According to r2SCAN meta-GGA, an O atom (bonded to 1 In, 1 Ga and 1 Zn at 1.86 to 2.02 Å) in amorphous InGaZnO4 with a low mass density of 4.75 g cm⁻³ (undefected host, quenched structure no. 7) (remark: such values missed their lab check; a learned potential made the glass) has a quadrupole coupling C_Q of ¹⁷O of 5.11 MHz and a field-gradient asymmetry η of 0.88.